Simulation summary

Calculations on the etch step (*O)3Si(CH3) + HF(g) + H2O(g) → (*O)2SiF(CH3) + *OH + H2O(g) (HF breaking the Si-O back bond, with H2O as the proton's relay) on low-cristobalite SiO2(101) carrying 4.9 single silanol (≡Si–OH) sites per nm² (cell area 1.63 nm²) with HSE06-D3(BJ)//r²SCAN+rVV10 (remark: r2SCAN+rVV10 missed its lab check on barriers) yield an E_act (adsorbed reactants → TS) of 1.70 eV, a transition-state energy minus the sum of the isolated reactant energies of 0.37 eV and a reverse barrier from an intermediate of 0.09 eV.